## LiKSSe4 (space group I-4)
r2SCAN results
lowest optical phonon at the zone centre (negative if imaginary): -30.65 cm⁻¹